- SnGeSe₂ (space group #6), -0.75% uniaxial strain along [010]: r2SCAN+rVV10 volume per atom 25.5 Å3/atom
- InGa₄P₂As₃ (space group #44): DFT (LDA) (remark: doubtful: it includes the strain energy of another functional's geometry) enthalpy of formation -0.31 eV atom⁻¹
- Li₂GeTe₃ (space group #44): DFT-r2SCAN enthalpy of formation -0.61 eV atom⁻¹
- La2FeIn (space group P4/mmm): DFT-PBEsol spectral reflectance at 589 nm 60.50 %, real part of the complex refractive index at 589 nm 2.961, k at 589 nm 3.781, real part of the complex refractive index at 193 nm 0.774, k at 193 nm 2.244
- V5Rh6Ni (space group Immm): DFT-r2SCAN longest Ni–neighbour distance in the first coordination sphere 2.744 angstrom
- Ag₆SnSO₈ (space group #141), +2% biaxial strain in the (110) plane, other dimensions held: GAM strain-induced change in total energy 2.190 meV per atom, mean in-plane normal stress in the tension-positive convention 1.292 GPa
- pyrite-type GeN₂, -2% uniaxial strain along [111]: evGW@r2SCAN calculated band gap 4.55 eV
- AlB2-type hafnium diboride, +3% uniaxial strain along [1-100]: r2SCAN-L average DOS within approximately ±0.2 eV of the Fermi level 0.109 states/eV per atom, strain-induced change in total energy 14.47 meV per atom, axial stress under uniaxial loading (tensile positive) 15.45 GPa
- SrLaRu₂Ge₂ (space group #99), +4.5% shear strain between [100] and [001]: DFT-HSE06 calculated band gap 0.00 eV
- BaRh₃Cu₂ (space group #191): DFT-r2SCAN ρ 9.184 g cm⁻³, mean NN distance 2.655 angstrom, unit-cell parameter a 5.447 angstrom, lattice constant c 4.033 angstrom, average nearest-neighbor distance at the 8-coordinate Rh site 2.640 angstrom
- TaSiCSn (space group #25): MACE-MPA-0 (machine-learned potential) volume per atom 17.5 Å3/atom
- Zr3B4 (space group Immm): PET-OMat-S (machine-learned potential) enthalpy of formation -0.83 eV atom⁻¹